{"compound": "O-vacancy defect near the interface between HfSiO4 and Si(001)", "system": "0.8 Å into the amorphous HfSiO4 from interface 1, the upper (001) face of Si against HfSiO4, at a site bonded to 2 Si", "method": "HISS", "remark": "one site in one model; one charge is only metastable; a nearby site is lower; a lower state of another sort isn't counted; the same calculation in HSE06 missed its lab check", "transition level above valence band of Si (+1/0) [eV]": -0.36}
{"compound": "amorphous GaZnO_x (Ga/Zn = 2/1)", "system": "Ga atom (bonded to 4 O; 3.79 Å from the defect) at an O vacancy (charge 0; the missing O was bonded to 3 Ga; nearest metals Ga at 1.5 Å, Ga at 1.9 Å, Ga at 2.2 Å, Ga at 3.1 Å and Zn at 3.4 Å)", "method": "DFT (r2SCAN)", "remark": "such values missed their lab check; a learned potential made the glass; includes a lasting rearrangement of the glass", "quadrupole coupling C_Q of ⁷¹Ga [MHz]": 7.4, "field-gradient asymmetry η": 0.42}
{"compound": "adsorbate-free Ni(111)", "system": "surface Ni atom (bonded to H and 9 Ni; level with the adsorbate-free surface's top heavy atom; one of 4 alike) beside the adsorbed product of the step H2 → H* + H* (H2 dissociates at a bond to H), coverage 1.20 per nm²", "method": "PBEsol ΔSCF on r²SCAN+rVV10 geometries", "remark": "the product may have lower forms; about the mean of a spin-split line", "core-level Ni 2p3/2 binding-energy shift (relative to the substrate's own line) [eV]": -0.22}
{"compound": "amorphous multicomponent oxide with In, Ga and Zn cations in a mole ratio of 2:1:2", "system": "In atom (with a share of the trapped electrons; neighbours O at 2.10, 2.15, 2.32 and 2.49 Å; nearest metal Zn at 2.54 Å; 1.97 Å from the defect) at an O vacancy with one H 2.2 Å away (charge -1; as H on metal; the missing O was bonded to 2 In and 1 Zn; the metals nearest to the vacant site are Zn at 1.7 Å, In at 2.0 Å, In at 2.4 Å, Zn at 2.9 Å and Ga at 3.5 Å)", "method": "DFT (r2SCAN)", "remark": "not checked against measurements; a learned potential made the glass; metals trap two of the electrons, and in HSE06 such forms are almost never as stable as charge +1; without the cell's charged background, about 0.2 eV higher per unit of positive charge; with the core hole its sign may differ", "initial-state In 1s binding-energy shift (relative to its element's mean in the defect-free film) [eV]": -0.05, "initial-state In 1s binding-energy shift (relative to the same atom without the defect) [eV]": 0.52}
{"compound": "Pt", "space_group": "No. 225", "system": "suspended (111)-oriented film, 1.13 nm in thickness,, 5 atomic layers, with 7.5 F atoms/nm² adsorbed in an ordered layer on the top face, 300 K, current along [10-1]", "method": "RPBE on rescaled PBEsol geometries", "remark": "not checked against measurements", "ballistic conductance per width [G₀/nm]": 21.3, "ballistic conductance per cross-sectional area [×10¹⁵ S/m²]": 1.43, "ratio to the bulk's ballistic conductance per area": 0.711, "ratio to the bulk's conductivity (at the same constant relaxation time)": 0.449, "ratio to the clean film's ballistic conductance (along the same crystal direction)": 0.772}
{"compound": "Mn-decorated Σ3(112)/[1-10] STGB in fcc-Ir", "system": "substituting for Ir, 5.52 solute atoms per nm²", "method": "PBEsol + Landauer transport", "remark": "the same calculation in r2SCAN missed its lab check on pure metals' clean boundaries; what a magnetic solute adds depends strongly on the functional; may not be converged", "specific resistance added to the clean boundary's [fΩ m²]": 0.17, "specific resistance [fΩ m²]": 0.732, "mean electron reflection probability [%]": 59.6, "Landauer conductance per area [×10¹⁵ S/m²]": 0.8134}
{"compound": "amorphous InGaO_x (In/Ga = 3/1)", "system": "In atom (bonded to 6 O at 2.13 to 2.35 Å), defect-free, quenched sample 6", "method": "HSE06 on r²SCAN geometries", "remark": "such values missed their lab check, which had only other elements; a learned potential made the glass", "quadrupole coupling C_Q of ¹¹⁵In [MHz]": 82}
{"compound": "substitutional W on the Ru sublattice at the Σ7 (321)/[-111] STGB in CsCl-type RuAl", "system": "one solute atom per 1.00 nm²", "method": "RPBE", "remark": "not checked against measurements", "segregation energy from a substitutional site in bulk RuAl (negative if bound) (most stable site) [eV]": -0.57}
{"compound": "SiO2 on Si(110)", "system": "added P atom (bonded to 3 O at 1.59 to 1.64 Å; 4.3 Å into the amorphous SiO2 from the interface) at a Si dangling bond (backed by three O) with P in place of the Si (charge 0; 4.3 Å into the amorphous SiO2 from the interface) in a stack", "method": "hybrid DFT (HSE06)", "remark": "one small model of the interface", "intrinsic-atomic-orbital (IAO) charge of P (ground state) [e]": 1.32}
{"compound": "Cl occupying Mo sites at the coincidence-lattice interface of tetragonal MoSi2(110) against N-terminated TaN(0001) (WC structure)", "system": "substituting on the most compressed Mo site, one solute atom per 0.71 nm², matched at 4:9 surface cells, rotated by 0.1°, TaN strained by 2.8% and 2.5%", "method": "DFT (r2SCAN)", "remark": "not checked against measurements; an idealized interface, with no sites tried inside the TaN", "segregation energy from a substitutional site in bulk MoSi2 (negative if bound) [eV]": -4.29}
{"compound": "the reaction Ru(CH2CHCHCH2)(PhEt)* + O* → Ru(CH2CHCHCH2)* + cyclo[C(CH2CH3)(O)CHCHCHCHCH]* on Ru(0001)", "system": "PhEt: ethylbenzene", "method": "r²SCAN+rVV10//rev-vdW-DF2", "remark": "the same calculation in rev-vdW-DF2 missed its lab check; a bond is so stretched that an adsorbate may be little more than its pieces; the saddle is only one stage's, and another may be higher; a lower path, on which other bonds change too, may exist; the barrier may be far too high, as the path may not begin at the reactant's lowest pose; the path may not begin at the reactant's pose; DFT didn't follow the whole path", "activation barrier from the separately adsorbed reactants [eV]": 2.18}
{"compound": "O-vacancy defect near the interface between HfO2 and Ge(001)", "system": "0.4 Å into the amorphous HfO2 from interface 1, the upper (001) face of Ge against HfO2, total charge +2, reaction: H in the O vacancy + H on a nearby anion → the vacancy + H2", "method": "DFT (r2SCAN)", "remark": "one path at one site in one model; only H's modes are counted; not checked against measurements", "zero-point correction to the forward barrier (with hydrogen) [eV]": -0.125, "zero-point correction to the forward barrier (with deuterium) [eV]": -0.089, "zero-point correction to the reverse barrier (with hydrogen) [eV]": -0.074, "zero-point correction to the reverse barrier (with deuterium) [eV]": -0.053, "zero-point correction to the reaction energy (with hydrogen) [eV]": -0.051, "zero-point correction to the reaction energy (with deuterium) [eV]": -0.036}
{"compound": "reaction dmap* → CH3N(CH3)CH2C(CH3)O* + H* on Ni-terminated δ-Ni2Si(100) (axes b < a < c) precovered with 15.3 Si per nm²", "system": "1.05 nm² cell, dmap: 1-dimethylamino-2-propoxide", "method": "optB88-vdW//rev-vdW-DF2", "remark": "the same calculation in rev-vdW-DF2 missed its lab check on clean surfaces' barriers; the surface itself rearranges; a structure isn't fully relaxed", "reverse activation barrier from the separately adsorbed products [eV]": 2.04}
{"compound": "CF(ads) on bare monoclinic-phase HfO2(-111)", "system": "coverage 0.76 per nm², reacted: split into C (on Hf and O) and F (on Hf), 1 C-F bond opened", "method": "ωB97M-V//r²SCAN+rVV10", "remark": "not checked against measurements; other products may be lower", "reactive adsorption energy from the gas (negative if exothermic) [eV]": -3.78}
{"compound": "adsorbate-free Mo(110)", "system": "intact adsorbed Hf(NEtMe)4, coverage 0.65 per nm²", "method": "r²SCAN on r²SCAN+rVV10 geometries", "work function with the adsorbate [eV]": 3.15}
{"compound": "reaction of 5 Ti(C6H6)2 with 3 SiH4, both gaseous, to give solid Ti5Si3 plus 10 C6H6 and 6 H2 in the gas phase", "method": "r²SCAN+rVV10//rev-vdW-DF2", "remark": "this method missed its lab check, putting depositions too far uphill", "electronic reaction energy [eV]": -6.07, "reaction free energy with each gas at 1 bar (200 °C) [eV]": -10.83, "reaction free energy with each gas at 1 bar (300 °C) [eV]": -11.80, "reaction free energy with each gas at 1 bar (400 °C) [eV]": -12.78}
{"compound": "*Co(CO)3(NO) decomposition to *Co(CO)2(NO) + *CO over the Si-terminated (111) facet of CoSi2 already covered by 5.4 Co adatoms per nm²", "system": "1.12 nm² cell", "method": "optB88-vdW//rev-vdW-DF2", "remark": "the same calculation in rev-vdW-DF2 missed its lab check on clean surfaces' barriers; no saddle was found on the path", "energy of the proposed path's top relative to the gas-phase reactant [eV]": -2.78}
{"compound": "gaseous Hf(OMe)4(OMe2)⁺", "system": "doublet, rearranged, cation of: (dimethyl ether)tetramethoxohafnium", "method": "ωB97X-D3(BJ)", "zero-point energy [eV]": 6.757}
{"compound": "bare α-Al2O3(0001)", "system": "Co atom (in C11H10Co2O5; bonded to 4 C and Co, and to O of the surface) of the adsorbed product of the step CCTBA → CO* + C11H10Co2O5* (CCTBA dissociates at its Co-C bond), coverage 0.73 per nm²", "method": "PBEsol ΔSCF on r²SCAN+rVV10 geometries", "remark": "its lab check passed, but had no case like this; its calibration, in a metal, may not carry over; the product may have lower forms; less sure for a transition metal in a compound", "core-level Co 2p3/2 binding energy (from the vacuum level of the adsorbate-free surface, calibrated to one measured line) [eV]": 785.42}
{"compound": "bare tetragonal SrTiO3(001), SrO-ended", "system": "ordered monolayer of the sulfonic acid C6H6O3S (R-SO3H → RSO3* + H*, R = phenyl, H* on a surface anion), 4.95 molecules per nm², 3 per cell", "method": "rev-vdW-DF2", "remark": "this kind of calculation missed its lab check; includes a rearrangement of the surface", "monolayer thickness (from the uncoated surface's top atom to the molecules', not counting H) [Å]": 7.2}
{"compound": "α-cristobalite SiO2(101) surface with 4.9 single silanol groups per nm²", "system": "Ga atom (bonded to 3 C, and to O of the surface) of intact adsorbed Ga(tBu)3, coverage 0.61 per nm²", "method": "r²SCAN+rVV10", "shortest bond length Ga-C [Å]": 2.02, "longest bond length Ga-C [Å]": 2.03, "bond length Ga-O (to the surface) [Å]": 2.25, "height above the adsorbate-free surface's top heavy atom [Å]": 2.2}
{"compound": "ordered Mg0.5Zn0.5O", "space_group": "No. 26", "system": "point defect Pd_Mg, an ordered alloy", "method": "r²SCAN with HSE06 band edges", "remark": "a further charge may be stable", "highest stable charge [e]": 2, "lowest stable charge [e]": -1}
{"compound": "polar orthorhombic (Pca21) HfO2 with Ba on 3.12% of the cation sites and W on 3.12% of the cation sites", "system": "stress-free, one quasi-random Hf30BaWO64 cell", "method": "hybrid DFT (HSE06)", "remark": "not checked against measurements", "Hill bulk modulus [GPa]": 176, "Hill shear modulus [GPa]": 102}
{"compound": "surface decomposition of Ti(CH3)Cl3* to Ti(CH2)Cl3* + H* on the Al termination of Al3Ti(110)", "method": "optB88-vdW//rev-vdW-DF2", "remark": "the same calculation in rev-vdW-DF2 missed its lab check", "activation barrier from the adsorbed reactant [eV]": 1.31, "energy of the transition state relative to the gas-phase reactant [eV]": -0.94}